DFT results

formula & symmetry & system & theory & remark & result \\
\hline
a free-standing (001) film of 8 cation layers cut from tetragonal (P42/nmc) Hf0.5Zr0.5O2 & - & indexed on a 3.6 × 3.6 × 5.2 Å cell, Hf and Zr in alternate planes, with 2 H2O taken up on each face per 26 Å² cell & HSE06 on r2SCAN+rVV10 geometries & not checked against measurements; it may have no barrier to the lower form; sensitive to the arrangement of H; only metastable; the k-mesh can miss a band edge & electron affinity (EA) from the bulk conduction band minimum, higher-vacuum-level face 0.99 eV; bulk-referenced electron affinity (lower-vacuum-level side) 0.13 eV \\
interstitial H in amorphous In-Zn-O with an In/Zn atomic ratio of 1/2 & - & mean over samples & r2SCAN + transition-state theory & a learned potential made the glass; the activation energy is too high, to judge by measurements & log10 diffusion coefficient (cm²/s) of the defect with charge +1 at T = 100 °C -16.8; log10 diffusion coefficient (cm²/s) of the defect with charge +1 at T = 200 °C -13.5; log10 diffusion coefficient (cm²/s) of the defect with charge +1 at T = 300 °C -11.4; log10 diffusion coefficient (cm²/s) of the defect with charge +1 at T = 400 °C -9.9 \\
Hf on Si's site near the interface of orthorhombic Hf0.5Zr0.5O2(100) on amorphous SiO2 & - & 2.1 Å into the amorphous SiO2 from interface 2, at a site bonded to 4 O & HSE06 & one site in one model; its depth differs with its charge; this method missed its lab check & one third of the trace of the 17O hyperfine tensor A, atom with the most spin, charge state +3 -50.2 MHz \\
polar orthorhombic (Pca21) HfO2 with Y on 12.5% of the cation sites and compensating vacancies on 3.12% of the O sites & - & (111) film at +2% biaxial strain, one quasi-random Hf28Y4O62 cell, uniform polarization reversal through the tetragonal structure & r2SCAN+rVV10 & - & V‡ per cation site 34.35 Å^3; computed energy gap (at the transition state) 4.4 eV \\
wurtzite GaN with Be on 8.33% of the cation sites and Hf on 8.33% of the cation sites & - & stress-free, one quasi-random Ga40Be4Hf4N48 cell & r2SCAN+rVV10 & - & density ρ 6.445 g/cm³; effective polar phonon frequency perpendicular to the c axis 546 cm^-1; effective polar phonon frequency parallel to c 503 cm^-1 \\
R-3c α-Ga$_{2}$O$_{3}$ with 1.56% Ce_Ga (Ce concentration 6.5×10²⁰ cm⁻³) & - & non-SOC calculation, ordered array of neutral impurities, host at its undoped r2SCAN lattice constants & LAK on r2SCAN geometries & not checked against measurements; dopant states pin the Fermi level, so the carrier count is an estimate & computed minority-spin in-gap impurity band centroid above the valence band edge 0.16 eV; computed offset from the valence band maximum to the lower edge of the minority-spin in-gap dopant band 0.14 eV; computed energy above E$_{v}$ of the top of the minority-spin impurity band in the band gap 0.18 eV; minority-spin in-gap impurity band filling 100 %; Ce site-projected character of the minority-spin impurity band (IB) within the bandgap 7 %; fraction of the minority-spin in-gap impurity band localized on the nearest neighbors of Ce 47 % \\
monoclinic HfO2 & P21/c & Se on O's site, charge +1, spin 1/2, on the O site with 3 Hf at a mean 2.08 Å, about C1 symmetry, nucleus: O with 4 Hf at 2.13 to 2.32 Å, 2.93 Å from the atom with the most spin & HSE06 & this charge is never the stable one & smallest-magnitude principal value of the ¹⁷O hyperfine tensor -6.63 MHz; intermediate-magnitude principal value of the ¹⁷O hyperfine tensor -6.78 MHz; oxygen-17 hyperfine interaction tensor eigenvalue farthest from zero -15.4 MHz; A$_{iso}$^core(¹⁷O) 2.20 MHz \\
amorphous 2:1:1 indium-gallium-zinc oxide & - & O atom (neighbours Ga at 1.84 Å (which has 4 O), Ga at 1.92 Å (5 O), In at 2.09 Å (3 O); 3.46 Å from the defect) at an O vacancy holding one H (charge 0; as H on metal; the missing O was bonded to 2 In and 1 Ga; nearest metals In at 1.7 Å, Ga at 2.0 Å, In at 2.2 Å, Zn at 3.8 Å and In at 3.9 Å) & HSE06 on r2SCAN geometries & not checked against measurements; a learned potential made the glass; it may ionize in a larger cell; this form is never the stable one in HSE06 & ¹⁷O isotropic hyperfine coupling constant -38.9 MHz; ¹⁷O hyperfine principal value (smallest in magnitude) -29.3 MHz; ¹⁷O hyperfine principal value (intermediate in magnitude) -29.4 MHz; oxygen-17 principal hyperfine parameter A of largest magnitude -58.1 MHz \\